| Compound | Symmetry | System | Method | Remark | Smallest-magnitude principal component of A(²⁷Al) [MHz] | Intermediate-magnitude principal component of A(²⁷Al) [MHz] | Aluminum-27 A-tensor principal value with the largest magnitude [MHz] |
|---|---|---|---|---|---|---|---|
| wurtzite AlN | P63mc | B on Al's site next to C on N's site, charge +2, spin 1/2, about Cs symmetry, nucleus: Al with 3 N at 1.85 to 1.89 Å and 1 C at 2.33 Å, 2.33 Å from the atom with the most spin, mean of 2 alike | HSE | the isotropic part lacks core polarization | 9.00 | 9.61 | 31.4 |
| alpha-alumina | R-3c, rhombohedral | Zn_Al–V_Al, charge -2, spin 1, about C1 symmetry, nucleus: Al with 6 O at 1.83 to 1.99 Å, 1.92 Å from the atom with the most spin | HSE | the isotropic part lacks core polarization | -10.4 | -12.3 | -12.4 |